Simulation summary

Compound	Space group	Case	Functional	Result
SrRuSn$_3$ intermetallic	I4mm	(100)-oriented surface, 4.8-Å-thick slab	r2SCAN+SOC	density of states within about 0.2 eV of the Fermi energy 0.753 states/eV per atom
Pd$_5$PtCu$_4$ intermetallic	P2/m	-	DFT (r2SCAN)	density of states within about 0.4 eV of the Fermi energy 0.814 states/eV per atom
Na3Tl2Br5	C2/m	(100) surface, 6.3 Å film	hybrid DFT (HSE06)	conduction band minimum below the vacuum level 2.64 eV
Zr$_5$Al$_3$N (zirconium aluminum nitride)	P6$_3$/mcm	substitutional gallium impurity at the aluminum site (Ga$_\text{Al}$), 1 out of 12	r2SCAN-L	density of states within about 0.4 eV of the Fermi energy 0.696 states/eV per atom
Ca2AgIn	Fm-3m	Hg substituting for Ag, 1 in 8	mBEEF	density of states within about 0.4 eV of the Fermi energy 0.582 states/eV per atom
BaCa$_2$Mg intermetallic	P4/mmm	(110)-oriented surface, 8.3-Å-thick slab	hybrid DFT (HSE06)	density of states within about 0.2 eV of the Fermi energy 1.037 states/eV per atom
B2 RhAl	-	substitutional cobalt impurity at the rhodium site (Co$_\text{Rh}$), 1 out of 16	BEEF-vdW	density of states within about 0.4 eV of the Fermi energy 0.378 states/eV per atom
PtAg$_5$ intermetallic	P4/mmm	(110)-oriented surface, 6.0-Å-thick slab	hybrid DFT (HSE06)	workfunction 4.40 eV
Y$_2$Sc$_2$BBr$_5$	C2/m	neutral yttrium on the scandium site (Y$_\text{Sc}$), 30-atom cell, μ$_i$ = μ$_i$(pure element)	DFT (r2SCAN)	formation enthalpy -0.20 eV
Y$_4$ZnGa$_3$ intermetallic	Pmm2	substitutional tin impurity at the gallium site (Sn$_\text{Ga}$) (site 3 of 3), 1 out of 12	HSE12	density of states within about 0.4 eV of the Fermi energy 0.538 states/eV per atom
BPSe$_4$(100) surface	I$\bar{4}$	8.4-Å-thick slab	DFT-PBEsol	ionization potential 5.40 eV
Ti$_3$Mo$_2$ intermetallic	R$\bar{3}$m	(0001)-oriented surface, 13.7-Å-thick slab	DFT (r2SCAN)	workfunction 3.67 eV